Computed values

formula, space group, system, method, remark, result, lab value
Hg6SeSTe4, #5, -, DFT (LDA), doubtful: it includes the strain energy of another functional's geometry, formation energy referenced to the C2 phases of Hg3SeTe2 and Hg3STe2 -0.097 meV/atom, -
In2Ga2NAs3, #156, -, DFT-r2SCAN, -, mass density 5.586 g/cm3; average distance from each atom to its closest neighbor 2.368 angstrom; unit-cell parameter a 3.973 angstrom; c-axis lattice parameter 13.22 angstrom; average nearest-neighbor distance at the 4-coordinate N site 2.293 angstrom, -
Cs2SeCl4Br2, #139, -1.5% biaxial strain in the (001) plane, DFT-r2SCAN, -, lattice strain Δd/d0 of the (001) planes 1.517 %, -
CdCN2, #166, -, DFT-HSE06, -, calculated VBM–CBM gap 3.63 eV, -
Zr6Cr3Ir2Pd, #65, -, DFT-HSE06, -, density of states N(E) averaged over approximately EF ± 0.4 eV 0.535 states/eV per atom; spin polarisation of the electronic states near the Fermi level -34.70 %; largest local magnetic moment (spin contribution) 3.168 μB, -
MoPt4, I4/m, "+1% biaxial strain in the (001) plane, other dimensions held", DFT-r2SCAN, -, calculated VBM–CBM gap 0.00 eV, -
Sr2AuAs, Fm-3m, -, DFT-r2SCAN, -, average volume per atom 27.5 A^3/atom, -
BaGa2O4, C2, -, DFT-r2SCAN, -, ε(0) 11.2, -
AgIn2NiSb2, #22, -, DFT-HSE06, -, average volume per atom 21.2 A^3/atom, -
Ti3Ru, #71, -1% biaxial strain in the (001) plane, DFT-r2SCAN, -, density of states N(E) averaged over approximately EF ± 0.2 eV 1.006 states/eV per atom; mean Fermi velocity ⟨vF⟩ 2.752 10⁵ m/s; E_strain 2.946 meV/atom; average of the two in-plane principal stresses (tension taken as positive) -3.093 GPa, -
zincblende MgSe, -, +2.25% biaxial strain in the (111) plane, DFT-r2SCAN, -, min. optical phonon freq. at Γ (imag. as negative) 260.4 cm^-1; lattice thermal conductivity (κxx + κyy + κzz)/3 at room temperature 26.82 W/(m·K); κph(300 K) perpendicular to the c axis 27.19 W/(m·K); phonon thermal conductivity along the c-axis at room temperature 26.08 W/(m·K); average κL at room temperature (isotopically pure) 29.88 W/(m·K), -
InCdSb, P63mc, -, DFT-r2SCAN, doubtful, density of states N(E) averaged over approximately EF ± 0.2 eV 0.510 states/eV per atom, -
AlGeTe3, #162, -, DFT (LDA), -, enthalpy of formation -0.25 eV atom⁻¹, -
TlCdInI2Br4, #5, -, DFT-HSE06, -, enthalpy of formation -0.93 eV atom⁻¹, -
GaN, -, -, DFT-PBEsol, -, isotropic shear modulus μ (Hill approximation) 108.2 GPa; Young's modulus (Voigt–Reuss–Hill average) 272.4 GPa; elastic stiffness coefficient c11 346.1 GPa; elastic stiffness coefficient c12 127.3 GPa; elastic stiffness coefficient c13 91.64 GPa, "shear modulus = 121 GPa (wurtzite, single crystal, indentation), Young's modulus = 295 GPa (nanoindentation), C11 = 377 GPa (hexagonal, single crystal), C12 = 145 GPa (wurtzite), C13 = 106 GPa (wurtzite, single crystal, bulk)"
SrLaAgIn, F-43m, -, WC, -, density of states N(E) averaged over approximately EF ± 0.2 eV 0.740 states/eV per atom; mean Fermi velocity ⟨vF⟩ 4.058 10⁵ m/s, -